## Pb3O3H2I2 in C2/m
r²SCAN results
K/G: 2.15
longitudinal elastic wave velocity (vl): 2.02 km/s
shear-wave speed cs: 1.08 km/s
Debye sound velocity vD: 1.21 km/s
Debye temperature (ΘD): 124 K
minimal lattice thermal conductivity (k_min): 0.28 W m⁻¹ K⁻¹

## hexagonal CoO
r2SCAN+U results
K/G: 4.15
longitudinal elastic wave velocity (vl): 6.05 km/s
shear-wave speed cs: 2.58 km/s
Debye sound velocity vD: 2.92 km/s
Debye temperature (ΘD): 380 K
minimal lattice thermal conductivity (k_min): 1.2 W m⁻¹ K⁻¹
measured: CoO (Fm-3m): longitudinal speed of sound 6.56 km/s (293 K); CoO (rock salt, Fm-3m): transverse speed of sound 3.297 km/s (single crystal, 295 K, Hill average from single-crystal constants, ultrasonic pulse), Debye temperature 524.5 K (single crystal, 303 K, from elastic constants, ultrasonic pulse)

## Zn11CuHf in C2/m
r²SCAN results
remark: metallic, and in good metals electrons carry most of the heat
K/G: 1.72
longitudinal elastic wave velocity (vl): 4.82 km/s
shear-wave speed cs: 2.76 km/s
Debye sound velocity vD: 3.07 km/s
Debye temperature (ΘD): 377 K
minimal lattice thermal conductivity (k_min): 0.98 W m⁻¹ K⁻¹

## Sn4IrNi3La2 in P-4m2
r²SCAN results
remark: metallic, and in good metals electrons carry most of the heat
K/G: 2.81
longitudinal elastic wave velocity (vl): 4.19 km/s
shear-wave speed cs: 2.06 km/s
Debye sound velocity vD: 2.31 km/s
Debye temperature (ΘD): 251 K
minimal lattice thermal conductivity (k_min): 0.61 W m⁻¹ K⁻¹